DFT results

Within r2SCAN on HSE06 geometries, the Ca_Al-Ca_Al complex in aluminium nitride (charge -1, spin 1/2, about Cs symmetry, nucleus: N with 2 Al at 1.84 Å and 2 Ca at 2.21 to 2.27 Å, with the most spin) (remark: in a test radical the isotropic part was over 25% off the all-electron value) is found to have an isotropic ¹⁴N hyperfine coupling a of 37.9 MHz and an axial ¹⁴N hyperfine coupling b (A∥ = a + 2b) of 34.5 MHz.
B on N's site in BN (F-43m) (charge -1, spin 1/2, about C3v symmetry, nucleus: N with 4 B at 1.56 Å, 5.04 Å from the atom with the most spin, mean of 3 alike) was studied in DD-PBE0 on HSE06 geometries, where its isotropic ¹⁴N hyperfine coupling a equals 0.89 MHz, its axial ¹⁴N hyperfine coupling b (A∥ = a + 2b) equals 0.23 MHz, its quadrupole coupling eQVzz/h of ¹⁴N equals -0.12 MHz and its net spin on the atom (in its Voronoi cell) equals 0.003 electrons.
Within hybrid DFT (HSE06), the Li_i-Li_Ga complex in gallium mononitride (charge 0, spin 1/2, about Cs symmetry, nucleus: N with 4 Ga at 1.93 to 1.95 Å, 2.98 Å from the atom with the most spin, mean of 2 alike) is found to have an isotropic ¹⁴N hyperfine coupling a of 3.74 MHz, an axial ¹⁴N hyperfine coupling b (A∥ = a + 2b) of 3.15 MHz, a quadrupole coupling eQVzz/h of ¹⁴N of 0.38 MHz, a field-gradient asymmetry η of 0.39, a net spin on the atom (in its Voronoi cell) of 0.055 electrons and a net s spin on the atom (in its PAW sphere) of 0.002 electrons.
The Si_N-Mg_Si complex in β-trisilicon tetranitride (charge 0, spin 1/2, on the N site with 3 Si at a mean 1.73 Å, about Cs symmetry, nucleus: N with 3 Si at 1.75 to 1.87 Å and 1 Mg at 2.18 Å, 3.17 Å from the atom with the most spin) was studied in hybrid DFT (HSE06), where its isotropic ¹⁴N hyperfine coupling a equals 6.20 MHz, its axial ¹⁴N hyperfine coupling b (A∥ = a + 2b) equals 0.57 MHz, its quadrupole coupling eQVzz/h of ¹⁴N equals -1.38 MHz, its field-gradient asymmetry η equals 0.60, its net spin on the atom (in its Voronoi cell) equals 0.015 electrons and its net s spin on the atom (in its PAW sphere) equals 0.002 electrons.
N on O's site next to a vacancy of O in cubic Y2O3 (Ia-3) (charge 0, spin 1/2, about C1 symmetry, nucleus: N with 4 Y at 2.20 to 2.28 Å, part of the defect, 4.51 Å from the atom with the most spin) was studied in DD-PBE0 on HSE06 geometries, where its isotropic ¹⁴N hyperfine coupling a equals 3.61 MHz, its axial ¹⁴N hyperfine coupling b (A∥ = a + 2b) equals 1.21 MHz, its quadrupole coupling eQVzz/h of ¹⁴N equals -0.62 MHz and its net spin on the atom (in its Voronoi cell) equals 0.031 electrons.
Within PBEsol on HSE06 geometries, N on O's site next to N on O's site in alpha-quartz GeO2 (P3121) (charge +1, spin 1/2, about C1 symmetry, nucleus: N with 1 N at 1.35 Å and 2 Ge at 1.95 to 1.96 Å, part of the defect and with the most spin) is found to have an isotropic ¹⁴N hyperfine coupling a of 18.7 MHz, an axial ¹⁴N hyperfine coupling b (A∥ = a + 2b) of 24.0 MHz, a quadrupole coupling eQVzz/h of ¹⁴N of 3.23 MHz and a net spin on the atom (in its Voronoi cell) of 0.461 electrons.
B on Si's site next to O on N's site in Si2N2O (Cmc21) (charge -1, spin 1/2, about C1 symmetry, nucleus: N with 1 B at 1.54 Å and 2 Si at 1.69 to 1.71 Å, 1.54 Å from the atom with the most spin) was studied in DD-PBE0 on HSE06 geometries (remark: this charge is never the stable one), where its isotropic ¹⁴N hyperfine coupling a equals 51.0 MHz, its axial ¹⁴N hyperfine coupling b (A∥ = a + 2b) equals 2.32 MHz, its quadrupole coupling eQVzz/h of ¹⁴N equals -2.19 MHz and its net spin on the atom (in its Voronoi cell) equals 0.062 electrons.